Relaxed structures from a DFT study of SiHCl3 adsorbed on Ge(100)-(2×1), with one OH and one H on each dimer, and every OH on the same side of the row

They can include metastable forms and reference structures, such as a clean host or a free molecule. Learned potentials proposed many of the starting structures, and made any amorphous part.

A slab (Cl3Ge56H25O4Si), relaxed in r2SCAN+rVV10 with the first 32 atoms held:
89
Lattice="11.3135 0 0 0 11.3135 0 0 0 32" pbc="T T F"
H 3.679 0.85 5.012
H 9.329 0.845 5
H 4.81 1.982 5.005
H 10.466 1.981 5.005
H 0.845 3.673 5
H 6.507 3.678 5.011
H 1.98 4.81 5.005
H 7.639 4.811 5.005
H 3.673 6.502 5
H 9.335 6.507 5.012
H 4.809 7.638 5.005
H 10.467 7.639 5.005
H 0.85 9.335 5.012
H 6.502 9.33 5
H 1.982 10.467 5.005
H 7.637 10.466 5.005
Ge 2.828 0 5.94
Ge 8.485 0 5.94
Ge 0 2.828 5.94
Ge 5.657 2.828 5.94
Ge 2.828 5.657 5.94
Ge 8.485 5.657 5.94
Ge 0 8.485 5.94
Ge 5.657 8.485 5.94
Ge 1.414 1.414 7.354
Ge 7.071 1.414 7.354
Ge 4.243 4.243 7.354
Ge 9.899 4.243 7.354
Ge 1.414 7.071 7.354
Ge 7.071 7.071 7.354
Ge 4.243 9.899 7.354
Ge 9.899 9.899 7.354
Ge 11.29 0.018 8.763
Ge 8.499 2.796 8.758
Ge 2.809 2.852 8.76
Ge 0.027 5.648 8.76
Ge 5.633 5.676 8.761
Ge 2.836 8.46 8.76
Ge 8.467 8.509 8.762
Ge 5.688 11.3 8.759
Ge 4.261 1.429 10.087
Ge 7.059 4.224 10.085
Ge 9.919 7.094 10.097
Ge 1.395 9.885 10.1
Ge 1.418 4.252 10.246
Ge 4.228 7.065 10.246
Ge 9.884 1.399 10.254
Ge 7.083 9.91 10.253
Ge 8.527 5.616 11.401
Ge 2.868 11.282 11.408
Ge 5.644 2.845 11.502
Ge 11.285 8.518 11.528
Ge 11.307 2.827 11.67
Ge 2.819 5.662 11.728
Ge 5.65 8.491 11.669
Ge 8.485 11.309 11.754
Ge 1.512 1.333 12.885
Ge 7.163 6.977 12.871
Ge 6.983 1.488 13.038
Ge 9.839 4.302 13
Ge 1.329 7.148 13.034
Ge 4.184 9.966 13.002
Ge 4.289 4.186 13.081
Ge 9.949 9.85 13.153
Ge 3.312 2.261 14.248
Ge 6.251 5.164 14.207
Ge 0.632 10.84 14.249
Ge 5.117 0.514 14.283
Ge 7.981 3.346 14.273
Ge 10.793 6.149 14.285
Ge 8.962 7.868 14.25
Ge 2.335 8.997 14.274
H 5.451 0.133 15.732
H 8.345 3.026 15.731
H 11.14 5.76 15.73
H 2.713 8.66 15.726
O 6.07 5.965 15.83
O 0.59 0.362 15.854
O 2.733 2.65 15.895
O 8.258 8.092 15.901
H 7.516 7.475 16.024
H 2.026 2.026 16.124
Cl 8.503 11.135 16.387
H 5.709 5.379 16.504
H 0.405 11.059 16.574
Cl 10.843 8.888 17.289
Si 9.105 9.84 17.839
H 8.07 8.92 18.297
Cl 9.627 11.002 19.441

A slab (Cl3Ge56H25O4Si), relaxed in r2SCAN+rVV10 with the first 32 atoms held:
89
Lattice="11.3135 0 0 0 11.3135 0 0 0 32" pbc="T T F"
H 3.679 0.85 5.012
H 9.329 0.845 5
H 4.81 1.982 5.005
H 10.466 1.981 5.005
H 0.845 3.673 5
H 6.507 3.678 5.011
H 1.98 4.81 5.005
H 7.639 4.811 5.005
H 3.673 6.502 5
H 9.335 6.507 5.012
H 4.809 7.638 5.005
H 10.467 7.639 5.005
H 0.85 9.335 5.012
H 6.502 9.33 5
H 1.982 10.467 5.005
H 7.637 10.466 5.005
Ge 2.828 0 5.94
Ge 8.485 0 5.94
Ge 0 2.828 5.94
Ge 5.657 2.828 5.94
Ge 2.828 5.657 5.94
Ge 8.485 5.657 5.94
Ge 0 8.485 5.94
Ge 5.657 8.485 5.94
Ge 1.414 1.414 7.354
Ge 7.071 1.414 7.354
Ge 4.243 4.243 7.354
Ge 9.899 4.243 7.354
Ge 1.414 7.071 7.354
Ge 7.071 7.071 7.354
Ge 4.243 9.899 7.354
Ge 9.899 9.899 7.354
Ge 11.296 0.022 8.764
Ge 2.804 2.849 8.76
Ge 8.516 2.816 8.76
Ge 0.01 5.631 8.756
Ge 5.637 5.682 8.763
Ge 2.854 8.478 8.762
Ge 8.46 8.504 8.761
Ge 5.67 11.281 8.755
Ge 4.225 1.39 10.082
Ge 7.096 4.266 10.091
Ge 9.891 7.064 10.09
Ge 1.432 9.92 10.103
Ge 1.399 4.238 10.244
Ge 7.053 9.885 10.25
Ge 9.907 1.422 10.253
Ge 4.249 7.086 10.252
Ge 5.703 2.778 11.387
Ge 0.036 8.455 11.42
Ge 2.815 0.027 11.522
Ge 8.47 5.695 11.509
Ge 0 2.837 11.734
Ge 2.807 5.676 11.67
Ge 5.642 8.493 11.749
Ge 8.482 11.301 11.669
Ge 4.309 4.128 12.84
Ge 9.983 9.804 12.899
Ge 7.006 1.456 12.99
Ge 9.827 4.335 13.025
Ge 1.342 7.143 13.024
Ge 1.46 1.368 13.112
Ge 7.133 7.042 13.114
Ge 4.146 9.974 13.059
Ge 6.174 5.012 14.111
Ge 3.445 2.341 14.236
Ge 5.164 0.508 14.293
Ge 7.985 3.301 14.251
Ge 10.806 6.174 14.304
Ge 9.091 8.015 14.29
Ge 2.273 9.009 14.303
Ge 0.464 10.75 14.258
H 5.547 0.19 15.744
H 8.267 2.978 15.723
H 11.193 5.807 15.743
O 3.36 3.242 15.82
O 5.483 5.22 15.844
H 2.591 8.637 15.754
O 8.989 8.88 15.852
O 11.192 11.153 15.896
H 4.699 4.668 16.051
H 10.493 10.527 16.145
Cl 5.474 8.013 16.216
H 7.588 5.859 16.361
H 3.064 2.712 16.568
H 8.616 8.389 16.608
Si 6.392 6.351 17.085
Cl 7.654 7.493 18.427
Cl 5.34 5.391 18.58

A slab (Cl3Ge56H25O4Si), relaxed in r2SCAN+rVV10 with the first 32 atoms held:
89
Lattice="11.3135 0 0 0 11.3135 0 0 0 32" pbc="T T F"
H 3.679 0.85 5.012
H 9.329 0.845 5
H 4.81 1.982 5.005
H 10.466 1.981 5.005
H 0.845 3.673 5
H 6.507 3.678 5.011
H 1.98 4.81 5.005
H 7.639 4.811 5.005
H 3.673 6.502 5
H 9.335 6.507 5.012
H 4.809 7.638 5.005
H 10.467 7.639 5.005
H 0.85 9.335 5.012
H 6.502 9.33 5
H 1.982 10.467 5.005
H 7.637 10.466 5.005
Ge 2.828 0 5.94
Ge 8.485 0 5.94
Ge 0 2.828 5.94
Ge 5.657 2.828 5.94
Ge 2.828 5.657 5.94
Ge 8.485 5.657 5.94
Ge 0 8.485 5.94
Ge 5.657 8.485 5.94
Ge 1.414 1.414 7.354
Ge 7.071 1.414 7.354
Ge 4.243 4.243 7.354
Ge 9.899 4.243 7.354
Ge 1.414 7.071 7.354
Ge 7.071 7.071 7.354
Ge 4.243 9.899 7.354
Ge 9.899 9.899 7.354
Ge 11.291 0.018 8.762
Ge 8.499 2.798 8.757
Ge 2.809 2.852 8.761
Ge 0.027 5.646 8.759
Ge 5.633 5.677 8.761
Ge 2.838 8.46 8.76
Ge 8.466 8.509 8.761
Ge 5.684 11.301 8.759
Ge 4.258 1.429 10.091
Ge 7.06 4.226 10.085
Ge 9.917 7.09 10.092
Ge 1.402 9.889 10.099
Ge 1.419 4.251 10.249
Ge 4.229 7.064 10.247
Ge 9.889 1.404 10.251
Ge 7.078 9.909 10.25
Ge 8.525 5.619 11.405
Ge 2.865 11.285 11.421
Ge 5.644 2.847 11.499
Ge 11.294 8.509 11.513
Ge 8.483 -0.001 11.738
Ge 11.31 2.828 11.678
Ge 2.822 5.66 11.731
Ge 5.648 8.49 11.674
Ge 1.508 1.331 12.907
Ge 7.159 6.976 12.878
Ge 6.989 1.492 13.03
Ge 9.839 4.307 13.004
Ge 1.331 7.149 13.034
Ge 4.184 9.966 13.013
Ge 4.294 4.185 13.084
Ge 9.95 9.846 13.113
Ge 6.252 5.163 14.22
Ge 8.966 7.885 14.234
Ge 0.606 10.828 14.247
Ge 5.134 0.513 14.286
Ge 3.321 2.259 14.257
Ge 7.984 3.345 14.274
Ge 10.791 6.159 14.285
Ge 2.329 8.999 14.283
H 5.494 0.136 15.732
H 8.352 3.008 15.726
H 11.135 5.784 15.734
H 2.7 8.656 15.735
O 6.066 5.962 15.837
O 0.448 0.322 15.856
O 2.76 2.665 15.908
O 8.305 8.208 15.879
H 8.505 10.798 15.904
H 7.574 7.597 16.067
H 2.047 2.058 16.158
H 5.706 5.378 16.512
H 0.24 11.015 16.568
Si 8.575 10.629 17.357
Cl 10.237 9.562 17.914
Cl 8.788 1.177 18.17
Cl 6.901 9.812 18.159

A slab (Cl3Ge56H25O4Si), relaxed in r2SCAN+rVV10 with the first 32 atoms held:
89
Lattice="11.3135 0 0 0 11.3135 0 0 0 32" pbc="T T F"
H 3.679 0.85 5.012
H 9.329 0.845 5
H 4.81 1.982 5.005
H 10.466 1.981 5.005
H 0.845 3.673 5
H 6.507 3.678 5.011
H 1.98 4.81 5.005
H 7.639 4.811 5.005
H 3.673 6.502 5
H 9.335 6.507 5.012
H 4.809 7.638 5.005
H 10.467 7.639 5.005
H 0.85 9.335 5.012
H 6.502 9.33 5
H 1.982 10.467 5.005
H 7.637 10.466 5.005
Ge 2.828 0 5.94
Ge 8.485 0 5.94
Ge 0 2.828 5.94
Ge 5.657 2.828 5.94
Ge 2.828 5.657 5.94
Ge 8.485 5.657 5.94
Ge 0 8.485 5.94
Ge 5.657 8.485 5.94
Ge 1.414 1.414 7.354
Ge 7.071 1.414 7.354
Ge 4.243 4.243 7.354
Ge 9.899 4.243 7.354
Ge 1.414 7.071 7.354
Ge 7.071 7.071 7.354
Ge 4.243 9.899 7.354
Ge 9.899 9.899 7.354
Ge 11.291 0.019 8.76
Ge 8.498 2.812 8.759
Ge 2.807 2.852 8.758
Ge 0.02 5.642 8.763
Ge 5.634 5.678 8.762
Ge 2.85 8.46 8.758
Ge 8.467 8.506 8.762
Ge 5.684 11.288 8.758
Ge 4.252 1.417 10.077
Ge 7.068 4.248 10.098
Ge 9.904 7.08 10.101
Ge 1.411 9.889 10.085
Ge 9.888 1.411 10.242
Ge 1.419 4.251 10.251
Ge 4.24 7.069 10.255
Ge 7.07 9.892 10.256
Ge 2.851 11.295 11.424
Ge 5.654 2.825 11.46
Ge 8.488 5.663 11.461
Ge 0.013 8.483 11.48
Ge 8.479 0 11.71
Ge 11.299 2.838 11.68
Ge 2.83 5.661 11.725
Ge 5.659 8.474 11.716
Ge 1.485 1.334 12.926
Ge 6.99 1.488 13.012
Ge 4.333 4.18 13.019
Ge 9.823 4.316 13.002
Ge 7.138 6.98 13.027
Ge 1.345 7.138 13.043
Ge 9.971 9.837 13.02
Ge 4.169 9.969 13.003
Ge 3.351 2.269 14.188
Ge 0.568 10.805 14.227
Ge 5.137 0.505 14.274
Ge 7.971 3.341 14.267
Ge 6.205 5.102 14.288
Ge 10.799 6.152 14.282
Ge 9.038 7.947 14.254
Ge 2.318 9.008 14.275
H 5.477 0.155 15.73
H 8.354 2.965 15.706
H 5.843 5.465 15.732
H 11.124 5.763 15.729
H 2.694 8.704 15.728
O 0.293 0.208 15.861
O 2.807 2.782 15.859
O 8.694 8.566 15.911
H 2.724 4.385 16.08
O 2.756 5.381 16.141
H 2.102 2.209 16.19
H 11.135 10.919 16.448
H 8.307 7.891 16.479
Si 2.891 6.059 17.583
Cl 4.501 7.309 17.636
Cl 1.249 7.192 18.002
Cl 3.102 4.66 19.042
